DFT results

| compound | system | theory | remark | result |
|---|---|---|---|---|
| CH₃CH₂CH₂CH_ads → CH₃CH₂CH₂C_ads + H_ads on aluminum-terminated RuAl(100) | - | RPBE//rev-vdW-DF2 | - | activation barrier from the adsorbed reactant 1.72 eV |
| the reaction Ru(cyclo[CCHCHCHCHCH])(chd)* → Ru(chd)* + cyclo[CCHCHCHCHCH]* on Ru(10-15) | chd: 1,3-cyclohexadiene | optB88-vdW//rev-vdW-DF2 | the same calculation in rev-vdW-DF2 missed its lab check | activation barrier from the adsorbed reactant 1.30 eV |
| dissociation of adsorbed AlH₃(N(CH₃)₃) into adsorbed AlH₃ and adsorbed N(CH₃)₃ on Al/Co-terminated CoAl(110) | - | RPBE//rev-vdW-DF2 | it probably has a faster way to split | activation barrier from the adsorbed reactant 0.59 eV; energy of the transition state relative to the gas-phase reactant -1.88 eV |
| SiBrI* dissociation to SiI* and Br* on C54-phase TiSi₂(131) with mixed Si/Ti termination (indexed with a < b < c) | - | optB88-vdW//rev-vdW-DF2 | the same calculation in rev-vdW-DF2 missed its lab check; a bond is so stretched that an adsorbate may be little more than its pieces; the barrier may be far too high, as the path may not begin at the reactant's lowest pose; the saddle is mainly another motion than the bond's breaking | activation barrier from the adsorbed reactant 0.80 eV |
| surface decomposition of SiClI* to SiI* + Cl* on the Si termination of tetragonal-phase MoSi₂(112) | - | optB88-vdW//rev-vdW-DF2 | the same calculation in rev-vdW-DF2 missed its lab check | activation barrier from the adsorbed reactant 0.31 eV |
| the reaction Ir(MeCp)(chd)* → Ir(cyclo[CH2CHCHCHCHCH])(MeCp)* + H* on Ir(211) | chd: 1,3-cyclohexadiene | r2SCAN+rVV10//rev-vdW-DF2 | the same calculation in rev-vdW-DF2 missed its lab check; DFT didn't follow the whole path | activation barrier from the adsorbed reactant 1.00 eV; energy of the transition state relative to the gas-phase reactant -4.58 eV |
| cyclo[C(CH₂CH₃)(SiI)CHCHCHCH](a) → cyclo[C(CH₂CH₃)(Si)CHCHCHCH](a) + I(a) step on a NiSi₂(111) slab with Si termination | - | r2SCAN+rVV10//rev-vdW-DF2 | the same calculation in rev-vdW-DF2 missed its lab check | activation barrier from the adsorbed reactant 0.20 eV |
| the reaction TaCp(CO)* → Ta(Cp)* + CO* on Al-terminated Al3Ta(110) | - | optB88-vdW//rev-vdW-DF2 | the same calculation in rev-vdW-DF2 missed its lab check; a much lower path may exist; an earlier saddle may be higher | activation barrier from the adsorbed reactant 1.68 eV |